DFT results

We ran r2SCAN+rVV10 on GaEt3 adsorbed on bare InP(110) (associative (non-dissociative) adsorption at 0.68 nm⁻²) and found that its min. d(Ga–P), adsorbate Ga to surface P is 2.50 Å and its largest-magnitude change in Ga-C bond length on adsorption (signed) is 0.068 Å.